Simulation summary

## Cd2 Rh1 (No. 123), (001) plane strained biaxially by +1.6%, remaining dimensions unchanged
PBE results
electronic density of states near the Fermi level (within about 0.2 eV): 0.376 states/eV per atom
average electron speed at the Fermi level: 7.146 10⁵ m/s

## LaCu2Sn2 (P4/nmm), +1.5% uniaxial strain along [001]
r2SCAN results
remark: doubtful: the k-mesh, or the interpolation on it, may be too coarse
electronic density of states near the Fermi level (within about 0.2 eV): 0.322 states/eV per atom

## Ag1 Au2 (No. 139)
revPBE results
electronic density of states near the Fermi level (within about 0.2 eV): 0.304 states/eV per atom
average electron speed at the Fermi level: 11.03 10⁵ m/s

## C2 Nb1 Ta1 (No. 123), pressurized to 2.5 GPa
r2SCAN results
electronic density of states near the Fermi level (within about 0.2 eV): 0.321 states/eV per atom
average electron speed at the Fermi level: 9.019 10⁵ m/s

## Li2PtSb (F-43m), on the lattice of Li2PtGa
r2SCAN results
electronic density of states near the Fermi level (within about 0.2 eV): 0.247 states/eV per atom
average electron speed at the Fermi level: 9.528 10⁵ m/s

## La1 Sm1 (No. 166), +1.5% [1-100] uniaxial strain
PBE results
electronic density of states near the Fermi level (within about 0.2 eV): 4.437 states/eV per atom
degree of spin polarisation around E<sub>F</sub>: 64.85 %
largest single-site spin moment (m<sub>max</sub>): 5.633 μB
E(ε) − E(0): 0.685 meV/atom
longitudinal stress in uniaxial tension (+) or compression (−): 0.537 GPa

## half-Heusler LuPtBi
LDA results
electronic density of states near the Fermi level (within about 0.2 eV): 0.074 states/eV per atom

## C1 N1 Zr3 (No. 148)
WC results
electronic density of states near the Fermi level (within about 0.2 eV): 0.730 states/eV per atom